Computed values

- SnF₄(001) surface, reaction Sn* + 4 F* + 2 CH3CN(g) → Sn vacancy + SnF4(CH3CN)2(g) at a top Sn atom (originally bonded to 6 F), 1.65 nm² surface cell: r²SCAN+rVV10 (remark: not checked against measurements) overall reaction energy per atom removed 3.11 eV
- OH-terminated α-cristobalite SiO₂(101) with 4.9 single Si-OH groups per nm², band of the O-H stretch of hydrogen-bonded OH bonded to Hf and Si (one mode per cell) at the reacting site after the step O-H* + HfBr4 → O-HfBr3* + HBr, cell area 1.6 nm²: rev-vdW-DF2 (remark: not checked against measurements; the product may have lower forms) infrared intensity (per cell, field normal to the surface) 0.7 km/mol
- amorphous InGaZnO₄ slab bearing 6.9 OH per square nanometer of surface, band of the O-H stretch of hydrogen-bonded OH bonded to Ga and In (one mode per cell) at the reacting site before the step O-ZrCl3* + H2O → O-ZrCl2(OH)* + HCl (earlier: ZrCl4 binds at O-H and loses Cl as HCl), cell area 1.2 nm²: rev-vdW-DF2 (remark: one small patch, and a learned potential made the glass; other bonds also changed, which the equation doesn't show) mean length of the stretching bonds 0.996 Å
- MgZnO₂ (Pmc2₁) with 1.56% Cl on the O site, 6.6×10²⁰ Cl atoms/cm³, ordered alloy, periodic array of neutral dopants, site beside 2 Mg and 2 Zn, at the undoped r2SCAN lattice, site symmetry m, no spin-orbit coupling: LAK on r²SCAN geometries (remark: not checked against measurements) calculated band gap of the undoped host 2.854 eV
- reaction Rh(acac)(CO)2* → Rh(acac)(CO)* + CO* on Rh(211) precovered with 1.7 acac per nm², 1.78 nm² cell, acac: acetylacetonate: optB88-vdW//rev-vdW-DF2 (remark: the same calculation in rev-vdW-DF2 missed its lab check on clean surfaces' barriers) activation barrier from the adsorbed reactant 0.60 eV
- AlAs [F4̄3m], stretched along [111] with all other stress components relaxed to a constant 8 GPa hydrostatic pressure, stress and strain in excess of their hydrostatic values: PBEsol true tensile stress (at 1% tensile strain) 1.39 GPa, true tensile stress (at 2.5% tensile strain) 3.48 GPa, true tensile stress (at 5% tensile strain) 7.00 GPa, true tensile stress (at 7.5% tensile strain) 10.5 GPa, true tensile stress (at 10% tensile strain) 13.9 GPa, true tensile stress (at 12.5% tensile strain) 17.0 GPa
- ZrSi2 [Cmcm], dissolved Pd, rich limits set by the pure elements or spontaneous vacancies, ignoring other compounds: RPBE on r²SCAN geometries (remark: not checked against measurements) equilibrium activation energy of diffusion as an interstitial, from its most stable site (Zr-rich) 3.66 eV, equilibrium activation energy of diffusion as an interstitial, from its most stable site (Si-rich) 2.83 eV
- the reaction CH3CH2CH2* → CH3CHCH2* + H* on Si/Ti-terminated Ti5Si3(0001): harmonic transition-state theory on optB88-vdW//rev-vdW-DF2 (remark: the same calculation in rev-vdW-DF2 missed its lab check on barriers; the program warned about an electronic state) log10 of the forward rate constant in s⁻¹ (200 °C) 4.9, log10 of the forward rate constant in s⁻¹ (300 °C) 6.3, log10 of the forward rate constant in s⁻¹ (400 °C) 7.3, log10 of the backward rate constant in s⁻¹ (300 °C, per site at unit coverages) -0.9
- an N dangling bond (backed by two Si) with added H near the interface of Si3N4 on the polar faces of Al0.25Ga0.75N, 4.6 Å into the amorphous Si3N4 from interface 2, the N face, (000-1), of Al0.25Ga0.75N against Si3N4: HSE06 (remark: one site in one model; a lower structure may be missing; the defect moves or rebonds away from this site; not checked against measurements) binding energy (positive if bound) relative to interstitial H 5.7 Å into the amorphous Si3N4 (Fermi level at the CBM of Al0.25Ga0.75N) -0.38 eV
- In₂O₃ (Ia-3) doped on O sites at an atomic ratio Br/(Br + O) = 4.17% (1.9×10²¹ cm⁻³), periodic charge-neutral doping, pristine r2SCAN lattice constants, SOC not included: r2SCAN (remark: the same calculation in HSE06 missed its lab check) calculated change in the band gap on doping (between the host-like band edges) 0.030 eV
- gas-phase dissociative ionization e⁻ + Ni(CO)2(NCMe) → Ni(CO)(NCMe) + CO⁺ + 2 e⁻, NCMe: acetonitrile: CCSD(T)//ωB97X-D3(BJ) (remark: not checked against measurements; some of this molecule's thresholds have a large triples correction) thermochemical threshold energy at 0 K 15.19 eV
- interstitial O near the interface of Hf₀.₅Zr₀.₅O₂/SiO₂ on Si(001), 1.5 Å into the amorphous SiO2 from interface 2, the first interface of SiO2 with Hf0.5Zr0.5O2, bonded to 1 O + 1 Si at charge 0, bonded to 2 Si at charge -2: HSE06 (remark: one site in one model) net spin moment (charge state 0) 0.00 μB, length of the O atom's shortest bond, to O (charge state 0) 1.455 Å, intrinsic atomic orbital (IAO) charge of the O atom (charge state 0) -0.51 e